Simulation summary

According to r2SCAN, a Ga atom (neighbours O at 1.82, 1.83, 1.87 and 1.88 Å; nearest metal Ga at 2.99 Å; 4.13 Å from the defect) at an O vacancy with one H 3.0 Å away (charge 0; as H on metal; the missing O was bonded to 3 Ga; the metals nearest to the vacant site are Ga at 1.2 Å, Ga at 1.8 Å, Ga at 2.5 Å, Ga at 3.1 Å and Ga at 3.2 Å) in Ga2O3 with an amorphous structure (remark: not checked against measurements; a learned potential made the glass; this method's Ga and In couplings were 30 to 70% too small in two measured radicals; the isotropic part lacks core polarization; this form is never the stable one in HSE06) has an A_iso(⁶⁹Ga) of 43.9 MHz, a smallest-magnitude principal value of the ⁶⁹Ga hyperfine tensor of 41.9 MHz, a principal ⁶⁹Ga HFCC (middle in magnitude) of 42.7 MHz and a principal ⁶⁹Ga HFCC (largest in magnitude) of 47.0 MHz.